First-principles data

According to PBE+D3(BJ), Mo3VSe8 (space group Pmm2, No. 25) (+1.5% [001]/[010] shear strain) has a density of states within about 0.4 eV of the Fermi level of 0.284 states/eV per atom, an energy relative to the unstrained cell of 0.289 meV/atom and a shear stress of 0.315 GPa.

According to optB88-vdW, NbO2 (space group C2/m, No. 12) (under uniaxial strain of -4.5% in the [001] direction) (remark: doubtful: the average over energy may be far from the value at the Fermi level itself, and can even change the other way) has a density of states within about 0.4 eV of the Fermi level of 0.322 states/eV per atom.